Relaxed structures from a DFT study of Cu at the coincidence interface of Rh(111) with N-terminated WC-type TaN(0001)

They can include metastable forms and reference structures, such as a clean host or a free molecule. Learned potentials proposed many of the starting structures, and made any amorphous part.

A slab (CuN52Rh95Ta39), relaxed in r2SCAN with the first 42 atoms held:
187
Lattice="10.7495 0 0 -5.3747 9.3093 0 0 0 33.78" pbc="T T F"
Ta 4.554 0.231 13.391
Ta 7.436 0.96 13.391
Ta -0.397 1.681 13.361
Ta 2.486 2.393 13.37
Ta 5.363 3.092 13.391
Ta 8.27 3.801 13.37
Ta 0.41 4.53 13.402
Ta 3.281 5.257 13.361
Ta 6.184 5.95 13.358
Ta -1.655 6.654 13.361
Ta 1.222 7.397 13.37
Ta 4.126 8.129 13.358
Ta -3.707 8.822 13.358
N 9.144 0.483 14.499
N 1.273 1.152 14.492
N 4.922 4.809 14.499
N -2.947 5.472 14.492
N 2.904 6.967 14.492
N 5.784 7.633 14.461
N -2.088 8.299 14.499
N 4.104 1.91 14.599
N 7.043 2.641 14.599
N -0.821 3.291 14.59
N 2.099 4.084 14.59
N -0.048 6.216 14.59
N 0.832 9.04 14.599
Rh 7.085 0.591 16.331
Rh 4.41 0.719 16.331
Rh 3.083 2.949 16.259
Rh 5.859 2.972 16.331
Rh 8.452 3.007 16.259
Rh 0.443 7.636 16.259
Rh 9.723 0.604 16.385
Rh 1.655 0.696 16.383
Rh 0.285 2.982 16.377
Rh 1.813 5.197 16.377
Rh 4.528 5.25 16.385
Rh -0.869 5.412 16.377
Rh 7.215 5.369 16.383
Rh 3.107 7.526 16.383
Rh 5.784 7.633 16.429
Rh -2.273 7.738 16.385
N 9.09 0.481 6.507
N 1.235 1.196 6.505
N 4.129 1.912 6.512
N 7.023 2.629 6.512
N -0.832 3.346 6.511
N 2.061 4.061 6.511
N 4.956 4.776 6.507
N -2.9 5.493 6.505
N -0.004 6.209 6.511
N 2.889 6.926 6.505
N 5.783 7.641 6.499
N -2.072 8.358 6.507
N 0.822 9.074 6.512
Ta 4.544 0.234 7.523
Ta 7.437 0.954 7.522
Ta -0.419 1.671 7.517
Ta 2.474 2.383 7.52
Ta 5.368 3.099 7.523
Ta 8.264 3.819 7.52
Ta 0.408 4.532 7.526
Ta 3.301 5.247 7.517
Ta 6.196 5.965 7.511
Ta -1.657 6.68 7.517
Ta 1.237 7.396 7.52
Ta 4.129 8.114 7.511
Ta -3.725 8.829 7.511
N 9.09 0.477 9.094
N 1.241 1.191 9.093
N 4.134 1.903 9.101
N 7.023 2.618 9.101
N -0.828 3.338 9.1
N 2.061 4.053 9.1
N 4.954 4.764 9.094
N -2.897 5.48 9.093
N -0.003 6.197 9.1
N 2.886 6.918 9.093
N 5.785 7.633 9.087
N -2.065 8.348 9.094
N 0.822 9.067 9.101
Ta 4.545 0.234 10.485
Ta 7.437 0.951 10.485
Ta -0.413 1.668 10.476
Ta 2.48 2.384 10.48
Ta 5.371 3.097 10.485
Ta 8.266 3.811 10.48
Ta 0.41 4.53 10.491
Ta 3.3 5.248 10.476
Ta 6.196 5.959 10.469
Ta -1.657 6.674 10.476
Ta 1.233 7.396 10.481
Ta 4.129 8.114 10.469
Ta -3.721 8.827 10.468
N 9.09 0.48 11.883
N 1.254 1.194 11.875
N 4.136 1.909 11.909
N 7.026 2.614 11.909
N -0.822 3.335 11.899
N 2.061 4.061 11.899
N 4.952 4.764 11.883
N -2.901 5.467 11.876
N -0.01 6.194 11.899
N 2.876 6.93 11.876
N 5.784 7.633 11.864
N -2.064 8.347 11.883
N 0.817 9.068 11.909
Rh 1.728 2.212 18.542
Rh 4.44 2.218 18.527
Rh 7.141 2.2 18.534
Rh -2.258 4.548 18.544
Rh 1.76 6.833 18.543
Rh 0.401 9.177 18.527
Rh -0.96 2.198 18.553
Rh 0.41 4.531 18.564
Rh 3.116 4.513 18.553
Rh 5.817 4.528 18.559
Rh 4.452 6.843 18.57
Rh -3.614 6.877 18.571
Rh -0.927 6.883 18.551
Rh -4.983 9.183 18.571
Rh -2.291 9.214 18.557
Rh 3.08 9.161 18.558
Rh 0.407 1.432 20.739
Rh 3.1 1.429 20.737
Rh 5.782 1.427 20.741
Rh 8.469 1.434 20.742
Rh 4.439 3.748 20.732
Rh -0.937 3.761 20.734
Rh 1.751 3.75 20.734
Rh 7.127 3.756 20.748
Rh -2.27 6.088 20.739
Rh 0.417 6.084 20.734
Rh 3.098 6.078 20.741
Rh -0.925 8.413 20.731
Rh 1.754 8.413 20.739
Rh 5.788 6.079 20.75
Rh -3.617 8.416 20.756
Rh 4.437 8.411 20.75
Rh 1.754 0.656 22.947
Rh 4.444 0.658 22.938
Rh 7.128 0.65 22.949
Rh 9.815 0.657 22.939
Rh 0.413 2.982 22.95
Rh 3.1 2.984 22.943
Rh 5.786 2.983 22.949
Rh -0.931 5.307 22.949
Rh 1.753 5.309 22.949
Rh 4.443 5.311 22.943
Rh 7.134 5.304 22.94
Rh -2.277 7.635 22.944
Rh 0.408 7.636 22.943
Rh 3.098 7.635 22.945
Rh 5.787 7.637 22.948
Rh 8.478 2.981 22.95
Rh -0.932 2.2 25.123
Rh 1.756 2.202 25.125
Rh 4.442 2.201 25.123
Rh 7.128 2.204 25.13
Rh -2.282 4.535 25.124
Rh 0.409 4.533 25.123
Rh 3.101 4.533 25.121
Rh 5.79 4.536 25.121
Rh -3.619 6.873 25.131
Rh -0.939 6.865 25.124
Rh 1.752 6.864 25.122
Rh 4.445 6.864 25.123
Rh -4.951 9.183 25.132
Rh -2.287 9.182 25.131
Rh 0.402 9.191 25.123
Rh 3.102 9.191 25.122
Rh 0.415 1.439 27.27
Rh 3.101 1.442 27.271
Rh 5.783 1.426 27.278
Rh 8.482 1.429 27.276
Rh -0.931 3.759 27.277
Rh 1.756 3.757 27.278
Rh 4.444 3.758 27.275
Rh 7.133 3.765 27.277
Rh -2.266 6.081 27.271
Rh 0.414 6.085 27.277
Rh 3.104 6.087 27.276
Rh 5.781 6.082 27.268
Cu -3.617 8.413 27.318
Rh -0.922 8.407 27.269
Rh 1.758 8.412 27.276
Rh 4.438 8.408 27.268

A slab (CuN52Rh95Ta39), relaxed in r2SCAN with the first 42 atoms held:
187
Lattice="10.7495 0 0 -5.3747 9.3093 0 0 0 33.78" pbc="T T F"
Ta 4.554 0.231 13.391
Ta 7.436 0.96 13.391
Ta -0.397 1.681 13.361
Ta 2.486 2.393 13.37
Ta 5.363 3.092 13.391
Ta 8.27 3.801 13.37
Ta 0.41 4.53 13.402
Ta 3.281 5.257 13.361
Ta 6.184 5.95 13.358
Ta -1.655 6.654 13.361
Ta 1.222 7.397 13.37
Ta 4.126 8.129 13.358
Ta -3.707 8.822 13.358
N 9.144 0.483 14.499
N 1.273 1.152 14.492
N 4.922 4.809 14.499
N -2.947 5.472 14.492
N 2.904 6.967 14.492
N 5.784 7.633 14.461
N -2.088 8.299 14.499
N 4.104 1.91 14.599
N 7.043 2.641 14.599
N -0.821 3.291 14.59
N 2.099 4.084 14.59
N -0.048 6.216 14.59
N 0.832 9.04 14.599
Rh 7.085 0.591 16.331
Rh 4.41 0.719 16.331
Rh 3.083 2.949 16.259
Rh 5.859 2.972 16.331
Rh 8.452 3.007 16.259
Rh 0.443 7.636 16.259
Rh 9.723 0.604 16.385
Rh 1.655 0.696 16.383
Rh 0.285 2.982 16.377
Rh 1.813 5.197 16.377
Rh 4.528 5.25 16.385
Rh -0.869 5.412 16.377
Rh 7.215 5.369 16.383
Rh 3.107 7.526 16.383
Rh 5.784 7.633 16.429
Rh -2.273 7.738 16.385
N 9.09 0.481 6.506
N 1.235 1.196 6.505
N 4.129 1.912 6.512
N 7.023 2.629 6.512
N -0.832 3.346 6.51
N 2.061 4.06 6.51
N 4.956 4.776 6.507
N -2.9 5.493 6.505
N -0.004 6.209 6.51
N 2.889 6.926 6.505
N 5.783 7.641 6.499
N -2.072 8.358 6.506
N 0.822 9.074 6.512
Ta 4.544 0.234 7.523
Ta 7.437 0.954 7.522
Ta -0.419 1.671 7.517
Ta 2.474 2.383 7.52
Ta 5.368 3.099 7.523
Ta 8.264 3.819 7.52
Ta 0.408 4.532 7.526
Ta 3.301 5.247 7.517
Ta 6.196 5.965 7.511
Ta -1.657 6.68 7.517
Ta 1.237 7.396 7.52
Ta 4.129 8.114 7.511
Ta -3.726 8.829 7.511
N 9.09 0.477 9.094
N 1.241 1.191 9.093
N 4.134 1.903 9.101
N 7.023 2.618 9.101
N -0.828 3.338 9.1
N 2.061 4.053 9.1
N 4.954 4.764 9.094
N -2.897 5.48 9.093
N -0.003 6.197 9.1
N 2.886 6.918 9.093
N 5.785 7.632 9.087
N -2.065 8.348 9.094
N 0.822 9.067 9.101
Ta 4.545 0.234 10.485
Ta 7.437 0.95 10.485
Ta -0.413 1.668 10.476
Ta 2.48 2.384 10.48
Ta 5.371 3.097 10.485
Ta 8.266 3.811 10.48
Ta 0.41 4.53 10.49
Ta 3.3 5.248 10.476
Ta 6.196 5.959 10.468
Ta -1.658 6.674 10.476
Ta 1.233 7.396 10.48
Ta 4.128 8.114 10.468
Ta -3.721 8.827 10.468
N 9.09 0.48 11.883
N 1.254 1.194 11.876
N 4.136 1.909 11.909
N 7.026 2.614 11.909
N -0.822 3.335 11.899
N 2.06 4.061 11.899
N 4.952 4.764 11.883
N -2.901 5.467 11.876
N -0.01 6.194 11.899
N 2.876 6.93 11.876
N 5.784 7.633 11.864
N -2.064 8.347 11.883
N 0.817 9.068 11.909
Rh -0.958 2.198 18.55
Rh 1.728 2.211 18.541
Rh 4.435 2.215 18.532
Rh 7.145 2.197 18.533
Rh -2.256 4.55 18.543
Rh 1.76 6.832 18.542
Rh 0.4 9.173 18.526
Rh 0.411 4.53 18.564
Rh 3.114 4.513 18.552
Rh 5.816 4.533 18.562
Rh 4.452 6.842 18.57
Rh -3.613 6.875 18.57
Rh -0.926 6.882 18.552
Rh -4.983 9.183 18.574
Rh -2.289 9.213 18.556
Rh 3.08 9.159 18.555
Rh 0.405 1.429 20.743
Rh 3.1 1.426 20.741
Rh 5.785 1.428 20.727
Rh 8.468 1.433 20.734
Rh 1.751 3.748 20.734
Rh 4.44 3.746 20.729
Rh -0.937 3.76 20.734
Rh 7.127 3.752 20.735
Rh -2.271 6.086 20.742
Rh 0.418 6.083 20.735
Rh 3.098 6.077 20.742
Rh -0.925 8.412 20.733
Rh 1.754 8.412 20.739
Rh 5.788 6.079 20.754
Rh -3.619 8.415 20.754
Rh 4.438 8.413 20.754
Rh 1.76 0.659 22.945
Rh 4.443 0.654 22.941
Rh 7.127 0.651 22.941
Rh 9.814 0.656 22.944
Rh 3.101 2.984 22.943
Rh 5.789 2.98 22.941
Rh 8.476 2.979 22.942
Rh 1.752 5.307 22.95
Rh 4.442 5.307 22.942
Rh 7.134 5.305 22.945
Rh -2.284 7.638 22.947
Rh 0.409 7.632 22.944
Rh 3.105 7.638 22.948
Rh 5.787 7.629 22.948
Rh 0.413 2.972 22.953
Rh -0.93 5.305 22.951
Rh -0.933 2.2 25.125
Rh 1.757 2.204 25.126
Rh 4.445 2.206 25.116
Rh 7.128 2.204 25.115
Rh -2.275 4.529 25.125
Rh 0.41 4.53 25.132
Rh 3.097 4.533 25.123
Rh 5.785 4.527 25.115
Rh -3.622 6.859 25.126
Rh -0.936 6.86 25.13
Rh 1.752 6.861 25.129
Rh 4.442 6.86 25.123
Cu -4.963 9.187 25.085
Rh -2.279 9.189 25.124
Rh 0.408 9.185 25.122
Rh 3.097 9.188 25.124
Rh 0.414 1.415 27.24
Rh -3.628 8.416 27.241
Rh 4.457 8.416 27.237
Rh 3.098 1.428 27.267
Rh 5.789 1.429 27.272
Rh 8.478 1.427 27.267
Rh -0.931 3.752 27.279
Rh 1.757 3.752 27.279
Rh 4.445 3.755 27.272
Rh 7.132 3.755 27.273
Rh -2.277 6.085 27.278
Rh 0.415 6.082 27.28
Rh 3.105 6.084 27.277
Rh 5.789 6.086 27.266
Rh -0.932 8.412 27.276
Rh 1.761 8.412 27.277

A slab (CuN52Rh96Ta39), relaxed in r2SCAN with the first 42 atoms held:
188
Lattice="10.7495 0 0 -5.3747 9.3093 0 0 0 33.78" pbc="T T F"
Ta 4.554 0.231 13.391
Ta 7.436 0.96 13.391
Ta -0.397 1.681 13.361
Ta 2.486 2.393 13.37
Ta 5.363 3.092 13.391
Ta 8.27 3.801 13.37
Ta 0.41 4.53 13.402
Ta 3.281 5.257 13.361
Ta 6.184 5.95 13.358
Ta -1.655 6.654 13.361
Ta 1.222 7.397 13.37
Ta 4.126 8.129 13.358
Ta -3.707 8.822 13.358
N 9.144 0.483 14.499
N 1.273 1.152 14.492
N 4.922 4.809 14.499
N -2.947 5.472 14.492
N 2.904 6.967 14.492
N 5.784 7.633 14.461
N -2.088 8.299 14.499
N 4.104 1.91 14.599
N 7.043 2.641 14.599
N -0.821 3.291 14.59
N 2.099 4.084 14.59
N -0.048 6.216 14.59
N 0.832 9.04 14.599
Rh 7.085 0.591 16.331
Rh 4.41 0.719 16.331
Rh 3.083 2.949 16.259
Rh 5.859 2.972 16.331
Rh 8.452 3.007 16.259
Rh 0.443 7.636 16.259
Rh 9.723 0.604 16.385
Rh 1.655 0.696 16.383
Rh 0.285 2.982 16.377
Rh 1.813 5.197 16.377
Rh 4.528 5.25 16.385
Rh -0.869 5.412 16.377
Rh 7.215 5.369 16.383
Rh 3.107 7.526 16.383
Rh 5.784 7.633 16.429
Rh -2.273 7.738 16.385
Cu 2.891 0.716 5.457
N 9.092 0.467 6.494
N 1.24 1.186 6.451
N 4.123 1.907 6.457
N 7.019 2.629 6.5
N -0.83 3.34 6.498
N 2.053 4.055 6.516
N 4.946 4.778 6.493
N -2.898 5.492 6.492
N 0.006 6.212 6.498
N 2.89 6.923 6.499
N 5.789 7.631 6.505
N -2.069 8.359 6.452
N 0.826 9.079 6.519
Ta 7.444 0.962 7.51
Ta -0.41 1.67 7.503
Ta 5.365 3.092 7.509
Ta 8.266 3.817 7.521
Ta 0.4 4.533 7.514
Ta 3.299 5.238 7.502
Ta 6.202 5.955 7.497
Ta -1.659 6.685 7.502
Ta 1.233 7.402 7.507
Ta 4.14 8.115 7.496
Ta 4.546 0.232 7.597
Ta 2.476 2.384 7.595
Ta -3.725 8.829 7.588
N 9.09 0.481 9.092
N 1.244 1.19 9.086
N 4.131 1.901 9.093
N 7.023 2.62 9.1
N -0.83 3.336 9.099
N 2.065 4.047 9.106
N 4.958 4.762 9.091
N -2.894 5.48 9.092
N -0.006 6.196 9.097
N 2.886 6.918 9.087
N 5.789 7.641 9.093
N -2.068 8.352 9.086
N 0.814 9.067 9.108
Ta 4.547 0.233 10.495
Ta 7.437 0.951 10.482
Ta -0.415 1.668 10.47
Ta 2.48 2.386 10.491
Ta 5.372 3.098 10.479
Ta 8.265 3.811 10.478
Ta 0.409 4.53 10.487
Ta 3.302 5.25 10.472
Ta 6.196 5.959 10.465
Ta -1.657 6.673 10.47
Ta 1.234 7.394 10.477
Ta 4.127 8.115 10.465
Ta -3.722 8.826 10.479
N 9.09 0.479 11.88
N 1.252 1.195 11.878
N 4.138 1.91 11.911
N 7.026 2.614 11.907
N -0.822 3.335 11.896
N 2.06 4.065 11.9
N 4.952 4.764 11.88
N -2.902 5.467 11.873
N -0.01 6.195 11.896
N 2.876 6.929 11.874
N 5.781 7.631 11.866
N -2.063 8.344 11.885
N 0.82 9.066 11.911
Rh 1.729 2.209 18.544
Rh 4.438 2.216 18.527
Rh 7.142 2.197 18.527
Rh -2.258 4.547 18.543
Rh 1.76 6.83 18.543
Rh 0.4 9.173 18.527
Rh -0.958 2.196 18.552
Rh 0.41 4.529 18.564
Rh 3.116 4.51 18.553
Rh 5.816 4.527 18.558
Rh 4.453 6.841 18.571
Rh -3.614 6.874 18.572
Rh -0.927 6.881 18.553
Rh -4.983 9.181 18.572
Rh -2.29 9.212 18.558
Rh 3.08 9.158 18.558
Rh 0.405 1.428 20.742
Rh 3.101 1.424 20.74
Rh 5.785 1.425 20.732
Rh 8.466 1.431 20.734
Rh 1.751 3.746 20.735
Rh 4.44 3.744 20.733
Rh 7.127 3.75 20.74
Rh -0.937 3.757 20.735
Rh -2.272 6.083 20.742
Rh 0.417 6.08 20.735
Rh 3.098 6.074 20.742
Rh -0.925 8.41 20.734
Rh 1.753 8.41 20.74
Rh 5.788 6.074 20.753
Rh -3.617 8.412 20.753
Rh 4.436 8.408 20.753
Rh 7.128 0.647 22.944
Rh 9.818 0.649 22.945
Rh 1.754 0.652 22.947
Rh 4.441 0.65 22.944
Rh 3.1 2.98 22.945
Rh 5.788 2.976 22.944
Rh 8.476 2.974 22.945
Rh 4.442 5.304 22.945
Rh 7.133 5.302 22.947
Rh -2.276 7.629 22.945
Rh 0.408 7.63 22.945
Rh 3.096 7.629 22.946
Rh 5.786 7.631 22.949
Rh 0.413 2.978 22.951
Rh -0.931 5.301 22.951
Rh 1.753 5.303 22.951
Rh -0.934 2.199 25.126
Rh 1.756 2.202 25.127
Rh 4.442 2.201 25.125
Rh 7.128 2.198 25.125
Rh -2.278 4.524 25.126
Rh 0.41 4.527 25.128
Rh 3.098 4.528 25.126
Rh 5.785 4.525 25.124
Rh -3.62 6.853 25.125
Rh -0.935 6.855 25.126
Rh 1.751 6.856 25.126
Rh 4.439 6.854 25.125
Rh -4.964 9.184 25.126
Rh -2.276 9.183 25.124
Rh 0.408 9.183 25.125
Rh 3.095 9.183 25.124
Rh 0.413 1.424 27.279
Rh 3.1 1.425 27.278
Rh 5.788 1.424 27.278
Rh 8.476 1.425 27.277
Rh -0.93 3.752 27.28
Rh 1.756 3.751 27.28
Rh 4.444 3.751 27.277
Rh 7.133 3.752 27.278
Rh -2.274 6.079 27.279
Rh 0.414 6.078 27.28
Rh 3.101 6.079 27.279
Rh 5.788 6.08 27.277
Rh -3.618 8.405 27.277
Rh -0.93 8.405 27.278
Rh 1.757 8.405 27.278
Rh 4.445 8.405 27.277
